First-principles data

ScZnAlO₄ (11-20) surface (R3m), film thickness 8.1 Å by PBEsol => nearest-neighbor distance averaged over all atoms 1.908 angstrom, slab thickness d between the centres of the outermost atoms 6.933 angstrom, shortest interatomic contact 1.816 angstrom
MoSeTe (Cm), 2D slab, 1-layer slab by rev-vdW-DF2 => harmonic average of the effective mass of holes over crystal directions 0.852 m_e